Computed values

r²SCAN run on fct iron platinum, +3% axial strain along [100] at fixed cross-section finished: average nearest-neighbour interatomic distance = 2.707 Å, minimum distance from Fe to its nearest neighbors = 2.707 Å, longest Fe bond length in the first coordination shell = 2.812 Å
r²SCAN run on AlB2N2P (space group No. 119) finished: volume = 9.4 Å³/atom
PET-OMat-S (machine-learned potential) run on GaAl2As2Sb (space group No. 119), ε_[100] = +0.75%, uniaxial finished: volume = 25.9 Å³/atom
HISS run on Tl2SnZn2Te4 (space group No. 12), same cell size and shape as Cs2SnZn2Te4 finished: theoretical Eg^dir = 1.509 eV